First-principles data

Within HSE06 hybrid DFT, Mg₂CdZn₂S₅ (space group I-4m2) is found to have a calculated band gap of 3.36 eV.

Within r2SCAN meta-GGA, Ca₃Ni₂Ga₉ (space group Immm) is found to have a calculated density of 5.81 g/cc, an energy above the convex hull of competing phases of 60 meV per atom, a cohesive energy E_c of 3.41 eV per atom and a density of states at the Fermi energy of 0.35 per eV per atom.

Ca₁₆N₈SeF₇ (space group P-1) was studied in HSE06 hybrid DFT, where its calculated band gap equals 0.61 eV.

Within r2SCAN meta-GGA, the (012) face of Be₈Sn₇GeAs₁₂P₄ (space group P1) is found to have a surface energy per unit area of 0.86 J m⁻².

Within r²SCAN+rVV10, the (101) face of In₄Sb₂S₉ (space group P2₁/m) is found to have a surface energy per unit area of 0.30 J m⁻².

Rb₂Zn₃GeP₄ (space group C222) was studied in r2SCAN meta-GGA, where its calculated density equals 4.07 g/cc, its energy above the convex hull of competing phases equals 38 meV per atom and its cohesive energy E_c equals 2.74 eV per atom.

ZrTeSe (space group P3m1) was studied in HSE06 hybrid DFT (remark: without spin-orbit coupling), where its calculated band gap equals 0.17 eV.

In the lab, CoP (Pnma) shows a density of 6.24 g/cm³ (MnP type). MnP-type cobalt monophosphide was studied in DFT (PBEsol), where its calculated density equals 6.75 g/cc, its energy above the convex hull of competing phases equals -50 meV per atom and its density of states at the Fermi energy equals 0.50 per eV per atom.

Hf₄Zr₃N₈ (space group C2/m) was studied in r2SCAN meta-GGA, where its E_form equals -1.89 eV per atom.

Within r²SCAN, against HSE06's band edges, Naᵢ in barium tetragermanate-type BaSi₄O₉ (space group P321) is found to have a donor level below the CBM of 0.71 eV and a trap depth of the deepest defect level, relative to the nearest band edge of 0.71 eV.

Within r2SCAN meta-GGA, Zr₂Se (space group Pnnm) is found to have an E_form of -1.06 eV per atom.

Within r2SCAN meta-GGA, the (001) face of Hf₄ZnGa₁₁ (space group P4mm) is found to have a surface energy per unit area of 1.28 J m⁻².

Within r2SCAN meta-GGA, YZrMn₄Ge₄ (space group P4/mmm) is found to have a formation energy of the most stable exchange antisite pair of -0.04 eV.

Mg₂Cr₃SbS₈ (space group R-3m) was studied in r2SCAN meta-GGA, where its E_form equals -1.05 eV per atom.

magnesium silver antimonide (space group F-43m) was studied in r²SCANh, where its E_form equals -0.29 eV per atom.

Within r2SCAN meta-GGA, RbP3O8 (space group P-3) is found to have a cell volume per atom of 13.0 A^3/atom.